Simulation summary

DFT (r2SCAN) gives ordered Ga0.25Al0.75As (P-43m, No. 215) a 1D RMS atomic displacement (Al, 0 K) of 5.1 pm, a 1D RMS atomic displacement (Al, 300 K) of 8.9 pm, a 1D RMS atomic displacement (Ga, 0 K) of 4.3 pm, a 1D RMS atomic displacement (Ga, 300 K) of 9.0 pm, a 1D RMS atomic displacement (As, 0 K) of 4.0 pm and a 1D RMS atomic displacement (As, 300 K) of 8.3 pm.
r2SCAN+rVV10 predicts that C4H4BrN2NaO3 (C2/c, No. 15) has an average on-site IFC (Na) of 50 N/m, an average on-site IFC (C) of 875 N/m, an average on-site IFC (O) of 479 N/m, an average on-site IFC (N) of 796 N/m, an average on-site IFC (H) of 229 N/m and an average on-site IFC (Br) of 38 N/m.
r2SCAN+SOC predicts that holes in ZnSnAs2 (R3m) (remark: The undoped crystal's own electrons and holes change the coefficient by 10 μV/K or more up to 10¹⁹ per cm³ at 300 K, up to 10²⁰ at 600 K and up to 10²⁰ at 900 K, and the second set's often at heavier doping and lower temperature too. Those values, of which some even have their sign reversed, hang on the gap, and on giving electrons and holes the same relaxation time. r2SCAN usually makes a gap too narrow. HSE06 gives these bands a gap of 0.04 eV) has a maximum power factor per unit relaxation time (PF/τ) at 300 K of 6.0 ×10¹⁰ W/(m K² s), a maximum power factor per unit relaxation time (PF/τ) at 600 K of 19 ×10¹⁰ W/(m K² s) and a maximum power factor per unit relaxation time (PF/τ) at 900 K of 33 ×10¹⁰ W/(m K² s).
DFT (r2SCAN) predicts that Zn2HfO4 (C2/m, No. 12) has an rms displacement of O along the a axis at 298 K of 0.086 Å, an O rms displacement from equilibrium along b, ⟨u_b²⟩^(1/2), at 298 K of 0.076 Å and an O c-axis RMS displacement at 298 K of 0.084 Å.